{"compound": "V2CrS6", "space_group": "C2/m", "system": "free-standing 2D crystal, 1 monolayer", "method": "LDA", "D(E) averaged from about 0.2 eV below to about 0.2 eV above E_F [states/eV per atom]": 0.715, "DOS spin polarization near E_F [%]": -5.99, "maximum atom-resolved spin moment [μ_B]": 1.939}
{"compound": "Hf5N4", "space_group": "I4/m", "system": "(1 0 0) face, 10.6 Å thick film", "method": "r2SCAN", "D(E) averaged from about 0.2 eV below to about 0.2 eV above E_F [states/eV per atom]": 0.474}
{"compound": "Mn2Rh3Si", "space_group": "Cmmm", "system": "(010) surface, 18.9 Å film", "method": "HSE06", "D(E) averaged from about 0.2 eV below to about 0.2 eV above E_F [states/eV per atom]": 0.224, "DOS spin polarization near E_F [%]": 9.65, "maximum atom-resolved spin moment [μ_B]": 4.411}
{"compound": "CaIrSn", "system": "(100) surface slab, with a thickness of about 11 Å, orientation given in the ordered crystal's own axes", "method": "r2SCAN", "D(E) averaged from about 0.2 eV below to about 0.2 eV above E_F [states/eV per atom]": 0.508}
{"compound": "Hf2SiAsTe2", "space_group": "P-4m2", "system": "free-standing 2D crystal, layer count 2", "method": "MVS", "D(E) averaged from about 0.2 eV below to about 0.2 eV above E_F [states/eV per atom]": 0.198}
{"compound": "Y2AuSi2", "space_group": "P4/mbm", "system": "(1 0 0) face, 13.6 Å thick film", "method": "LDA", "D(E) averaged from about 0.2 eV below to about 0.2 eV above E_F [states/eV per atom]": 0.543}
{"compound": "MnFe2Ni3", "space_group": "C2/m", "system": "(1 1 0) face, 9.3 Å thick film", "method": "PBEsol", "remark": "doubtful", "D(E) averaged from about 0.2 eV below to about 0.2 eV above E_F [states/eV per atom]": 1.197}
{"compound": "MgAu2AgAl2", "space_group": "P-3m1", "system": "(10-10) face, 11.6 Å thick film", "method": "HSE06", "remark": "doubtful", "D(E) averaged from about 0.2 eV below to about 0.2 eV above E_F [states/eV per atom]": 0.247}
{"compound": "BaRh2Sb", "space_group": "R-3m", "method": "HSE06", "D(E) averaged from about 0.2 eV below to about 0.2 eV above E_F [states/eV per atom]": 0.284, "mean Fermi velocity ⟨v_F⟩ [10⁵ m/s]": 5.445}
{"compound": "SrRh2SiGe", "space_group": "P4/nmm", "method": "HSE06", "remark": "doubtful", "D(E) averaged from about 0.2 eV below to about 0.2 eV above E_F [states/eV per atom]": 0.415}
{"compound": "HfAuAl", "space_group": "P63/mmc", "system": "(11-20) surface, 4.4 Å film", "method": "r2SCAN", "D(E) averaged from about 0.2 eV below to about 0.2 eV above E_F [states/eV per atom]": 0.694}
{"compound": "HfPt2Au", "system": "(110) surface slab, ~12 Å thick", "method": "mBEEF", "D(E) averaged from about 0.2 eV below to about 0.2 eV above E_F [states/eV per atom]": 0.335}
{"compound": "TiVInC", "space_group": "P63mc", "system": "(11-20) face, 7.6 Å thick film", "method": "HSE06", "D(E) averaged from about 0.2 eV below to about 0.2 eV above E_F [states/eV per atom]": 0.393}
{"compound": "NbWMo3", "space_group": "I4mm", "system": "(1 1 0) face, 8.9 Å thick film", "method": "r2SCAN", "D(E) averaged from about 0.2 eV below to about 0.2 eV above E_F [states/eV per atom]": 0.735}
{"compound": "CoPdSi", "space_group": "P4/nmm", "system": "(1 0 0) face, 14.0 Å thick film", "method": "BEEF-vdW", "D(E) averaged from about 0.2 eV below to about 0.2 eV above E_F [states/eV per atom]": 0.811, "DOS spin polarization near E_F [%]": -33.52, "maximum atom-resolved spin moment [μ_B]": 0.996}
{"compound": "TaNbSi", "system": "(110) film, about 9 Å thick ({112} on the underlying tetragonal axes), with W for the outermost Ta", "method": "AM05", "D(E) averaged from about 0.2 eV below to about 0.2 eV above E_F [states/eV per atom]": 0.765}
{"compound": "Sc2MnGe2", "space_group": "P4/mbm", "method": "r2SCAN", "remark": "not the ground state", "D(E) averaged from about 0.2 eV below to about 0.2 eV above E_F [states/eV per atom]": 0.547, "DOS spin polarization near E_F [%]": -15.49, "maximum atom-resolved spin moment [μ_B]": 3.920}
{"compound": "Hf3PtAl3Ge2", "space_group": "P-62m", "method": "SG4", "D(E) averaged from about 0.2 eV below to about 0.2 eV above E_F [states/eV per atom]": 0.692}
{"compound": "Zr2CoSi", "space_group": "Pmc21", "system": "(0 1 0) face, 15.9 Å thick film", "method": "r2SCAN", "D(E) averaged from about 0.2 eV below to about 0.2 eV above E_F [states/eV per atom]": 0.990}
{"compound": "Sr2PdAg", "space_group": "P4/mmm", "system": "(1 1 0) face, 7.9 Å thick film", "method": "HISS", "remark": "doubtful", "D(E) averaged from about 0.2 eV below to about 0.2 eV above E_F [states/eV per atom]": 0.384}
{"compound": "RhPt2Bi4", "system": "(001) surface slab, thickness: approx. 12 Å, indexing: ordered cell, substitution: As for outermost Bi", "method": "HSE06", "D(E) averaged from about 0.2 eV below to about 0.2 eV above E_F [states/eV per atom]": 0.406}
{"compound": "Fe4PdNi5", "space_group": "Pmmm", "method": "PBEsol", "D(E) averaged from about 0.2 eV below to about 0.2 eV above E_F [states/eV per atom]": 0.728, "DOS spin polarization near E_F [%]": -48.15, "isotropic shear modulus μ (Hill approximation) [GPa]": 93.75, "Young's modulus (Voigt–Reuss–Hill average) [GPa]": 245.2, "maximum atom-resolved spin moment [μ_B]": 2.766, "Poisson's ratio (Voigt–Reuss–Hill average)": 0.308}
{"compound": "Co3CuAl4", "space_group": "P4/mmm", "method": "r2SCAN+rVV10", "D(E) averaged from about 0.2 eV below to about 0.2 eV above E_F [states/eV per atom]": 0.338}
{"compound": "AuBi2As", "system": "(11-20) film, about 10 Å thick (on the ordered crystal's own axes)", "method": "HSE06", "remark": "doubtful", "D(E) averaged from about 0.2 eV below to about 0.2 eV above E_F [states/eV per atom]": 0.339}